Formula & Case & Functional & Remark & log10 of the rate constant from the adsorbed state in s⁻¹ at 250 °C \\
\hline
amorphous SiO2 with 4.1 OH/nm² & reaction O-[C4H12NSi]* + HfCp(OMe)3 → O-Hf(C5H5)(OMe)2* + [C4H12NSi]OMe (HfCp(OMe)3 = (cyclopentadienyl)trimethoxohafnium) at a full inhibitor layer of bis(dimethylamino)dimethylsilane (bound by SiMe2(NMe2)2 + H* → SiC4H12N* + C2H7N; 2.1 per nm²), supercell area 1.45 nm², p_gas = 10 Pa & transition-state theory on HSE06-D3(BJ)//r2SCAN+rVV10 & not checked against measurements; an unconfirmed saddle; one patch of a glass that a learned potential made; the slab has a lower form; with estimated vibrations & -8.8 \\
β-Si3N4(0001) with 6.0 OH and 6.0 NH per nm² & reaction N-H* + Hf(NMe2)4 → N-Hf(NMe2)3* + HNMe2 (Hf(NMe2)4 = tetrakis(dimethylamido)hafnium), 1.50 nm² cell, gas at 10 Pa & transition-state theory on rev-vdW-DF2//r2SCAN+rVV10 & this method missed its lab check on sticking probabilities; an upper limit; from a constrained structure, not a true saddle; the slab has a lower form; with estimated vibrations & 7.0 \\